Computed values

NTa in P-6m2, free-standing 0.44 nm diameter [0001] nanowire, 4 atoms per unit cell, composition Ta2N2 by PBEsol on rescaled r²SCAN geometries -> density of states at the Fermi level 0.735 states/(eV atom)
Al3Ir in P63/mmc, randomly placed Al vacancies, c = 6.2/100 per lattice site, or 8% relative to Al sites only by DFT-PBEsol (remark: the perfect host distorts too) -> density of states at the Fermi level 0.19 states/(eV atom)
Hf2Si in I4/mcm, randomly placed Si vacancies, c = 6.2/100 per lattice site, or 19% relative to Si sites only by LDA on PBEsol geometries -> density of states at the Fermi level 0.54 states/(eV atom)
Ru2Si in Pnma, antisite disorder, S_LRO = 0.74, versus 1 for the ordered crystal and 0 for random site occupancy by r²SCAN on PBEsol geometries -> density of states at the Fermi level 0.62 states/(eV atom), energy above the perfect crystal 0.109 eV/atom
TiSi2 in Fddd, randomly placed Si vacancies, 11.9 per 100 lattice sites, or 18% of the Si sites by DFT-PBEsol (remark: the lattice partly rebuilt itself on relaxing; a cell changed shape, which a film might not allow; not fully relaxed) -> density of states at the Fermi level 0.55 states/(eV atom)
AlRh in Pm-3m, randomly placed interstitial O atoms, 11.8 defects per 100 lattice sites by r²SCAN on PBEsol geometries (remark: not fully relaxed) -> density of states at the Fermi level 0.29 states/(eV atom)
AlRu in Pm-3m, free-standing 1.05 nm thick (110) film, 5-atomic-layer slab, ordered O adsorption on the top side at a coverage of 7.9 × 10¹⁴ atoms/cm² by PBEsol on rescaled r²SCAN geometries (remark: functionals differ widely on its moments) -> density of states at the Fermi level (per atom of the conductor) 1.06 states/(eV atom)
Co in Fm-3m, free-standing 0.52 nm thick (100) film, 3 atomic layers by RPBE on rescaled PBEsol geometries -> density of states at the Fermi level 1.76 states/(eV atom)
Mo5Si3 in I4/mcm, randomly placed Mo vacancies, c = 6.2/100 per lattice site, or 10% relative to Mo sites only by DFT-PBEsol -> density of states at the Fermi level 0.61 states/(eV atom)
NiSi in Pnma, free-standing 1.84 nm thick (010) film, 11-atomic-layer slab, ordered H adsorption on the top side at a coverage of 3.5 × 10¹⁴ atoms/cm² by DFT (r2SCAN) -> density of states at the Fermi level (per atom of the conductor) 0.315 states/(eV atom)
NbSi2 in P6222, free-standing 0.65 nm diameter [0001] nanowire, 15 atoms per repeat, as Nb5Si10 by RPBE on rescaled r²SCAN geometries (remark: partly reconstructed from the ideal cut) -> density of states at the Fermi level 0.364 states/(eV atom)
AlNi in Pm-3m, free-standing 1.29 nm diameter [100] nanowire, 32 atoms per unit cell, composition Al16Ni16 by DFT (r2SCAN) -> density of states at the Fermi level 0.475 states/(eV atom)
Cu in Fm-3m, free-standing 0.72 nm thick (100) film, 4-atomic-layer slab, ordered Cl adsorption on the top side at a coverage of 7.8 × 10¹⁴ atoms/cm² by DFT (r2SCAN) -> density of states at the Fermi level (per atom of the conductor) 0.341 states/(eV atom)
HfSi in Pnma, antisite disorder, S_LRO = 0.75, versus 1 for the ordered crystal and 0 for random site occupancy by LDA on PBEsol geometries (remark: the lattice partly rebuilt itself on relaxing; a cell changed shape, which a film might not allow) -> density of states at the Fermi level 0.49 states/(eV atom), energy above the perfect crystal 0.342 eV/atom
Mo2N in I41/amd, randomly placed Cl atoms on N sites, c = 6.2/100 per lattice site, or 19% relative to N sites only by DFT-PBEsol (remark: the perfect host distorts too; even the perfect host changes shape in PBEsol, so it may not keep this structure; a cell changed shape, which a film might not allow; not fully relaxed) -> density of states at the Fermi level 0.62 states/(eV atom)
NTi in Fm-3m, free-standing 0.42 nm thick (100) film, 2-layer slab by PBEsol on rescaled r²SCAN geometries -> density of states at the Fermi level 0.560 states/(eV atom)
NiSi2 in Fm-3m, free-standing 1.55 nm thick (111) film, 15 atomic layers, Si termination top and bottom, bulk-truncated d12(Si–Ni) = 0.78 Å by PBEsol on rescaled r²SCAN geometries -> density of states at the Fermi level 0.301 states/(eV atom)
MoSi2 in I4/mmm, antisite disorder, long-range order parameter 0.76, where 1 is ordered and 0 random by DFT-PBEsol (remark: run without spin, though such a defect may be magnetic) -> density of states at the Fermi level 0.29 states/(eV atom), energy above the perfect crystal 0.292 eV/atom
Ir in Fm-3m, free-standing 1.78 nm thick (111) film, 8-atomic-layer slab, ordered N adsorption on the top side at a coverage of 7.8 × 10¹⁴ atoms/cm² by DFT (r2SCAN) (remark: the adsorbed layer is unstable against desorbing as molecules) -> density of states at the Fermi level (per atom of the conductor) 1.02 states/(eV atom)
W in Im-3m, free-standing 1.12 nm thick (110) film, 5-layer slab by PBEsol + non-self-consistent spin-orbit coupling on rescaled r²SCAN geometries -> density of states at the Fermi level 0.687 states/(eV atom)
IrSi in Pnma, randomly placed Ir atoms on Si sites, c = 6.0/100 per lattice site, or 12% relative to Si sites only by r²SCAN on PBEsol geometries (remark: a cell changed shape, which a film might not allow) -> density of states at the Fermi level 0.40 states/(eV atom)
Ru35Si65 (amorphous), melt-quench model by LDA on PBEsol geometries (remark: a learned potential made the glass) -> density of states at the Fermi level 0.26 states/(eV atom)
NbP in I41md, free-standing 1.09 nm thick (112) film, 10 atomic layers thick, inequivalent surfaces, Nb termination on top by DFT (r2SCAN) (remark: magnetic here, unlike the bulk, perhaps spuriously; functionals differ widely on its moments) -> density of states at the Fermi level 0.557 states/(eV atom)
Ru in P63/mmc, free-standing 0.8 nm diameter [2-1-10] nanowire, 10 atoms per unit cell by RPBE on rescaled r²SCAN geometries (remark: functionals differ widely on its moments) -> density of states at the Fermi level 1.68 states/(eV atom)